compound, space group, system, functional, remark, result, experiment
ScMoO2, "P6_3/mmc, No. 194", -, DFT (r2SCAN), -, formation energy -2.5 eV atom⁻¹, -
Fe3AlC, "R-3m, No. 166", -, DFT (r2SCAN), -, FM stabilisation energy against the most favourable competing order -82 meV per magnetic atom, -
Ba3Zn3N4, Cm, no spin, DFT (r2SCAN), -, formation energy -0.4 eV atom⁻¹, -
CuSCN, P63mc, -, DFT (r2SCAN), -, ρ 2.98 g cm⁻³; E_hull (compound itself excluded from the hull) 286 meV per atom; E_coh 4.68 eV atom⁻¹, "CuSCN (phase not stated): density 2843 kg/m³, or 2.843 g/cm³ (298 K)"
K3SrF5, "P2_1/c, No. 14", -, DFT (r2SCAN), -, calculated direct band gap 6.45 eV, -
Zn5O4, "Pmc2_1, No. 26", -, DFT (r2SCAN), -, ρ 5.87 g cm⁻³; E_hull (compound itself excluded from the hull) 28 meV per atom; E_coh 3.51 eV atom⁻¹; N(EF) 0.04 per eV per atom, -
ScCr2W2O3F9, "R32, No. 155", (10-11) facet, r²SCAN+U, may be polar, surface energy 0.9 J m⁻², -
TiO2, P21/c, -, DFT (r2SCAN), -, formation energy -3.3 eV atom⁻¹, TiO2 (phase not stated): formation enthalpy -944.7 kJ/mol (298 K)
Cu2O3, Fdd2, -, DFT (r2SCAN), -, magnetic moment 0.0 μB/atom, -
Li5NbO4, "P2_1/m, No. 11", spin-paired calculation, DFT (r2SCAN), -, ρ 3.51 g cm⁻³; E_coh 4.73 eV atom⁻¹, -
iron monosilicide, "C2/m, No. 12", (100) facet, DFT (r2SCAN), -, surface energy 1.8 J m⁻², -
SiTe3, "P4_1, No. 76", -, r²SCAN+rVV10, -, magnetic moment 0.0 μB/atom, -
CsMn4AsS3, "Cmcm, No. 63", (010) facet, DFT (r2SCAN), -, surface energy 0.2 J m⁻², -
BiNbReO6, R3, -, r²SCANh, -, maximum magnetic moment on an individual atom 1.35 Bohr magnetons; magnetization 0.00 T; FM stabilisation energy against the most favourable competing order -90 meV per magnetic atom, -
CuCoF3, "Pmn2_1, No. 31", -, r²SCAN+U, -, magnetic moment 0.0 μB/atom, -
Zn3Fe2SiS8, Pc, transition: Curie, "r²SCAN fit to orders, Monte Carlo", -, TC (energy-mapping method) 688 K, -